First-principles data

Crystal  System  Theory  Remark  ⁶⁹Ga isotropic hyperfine coupling [MHz]  Ga-69 dipolar hyperfine constant A_dip (A∥ = A_iso + 2A_dip) [MHz]
Ga1 N1  Os dopant on a Ga site, charge 0, spin 1/2, about Cs symmetry, nucleus: Ga with 4 N at 1.95 to 1.96 Å, 3.19 Å from the atom with the most spin, mean of 2 alike  HSE  the isotropic part lacks core polarization  10.3  -0.53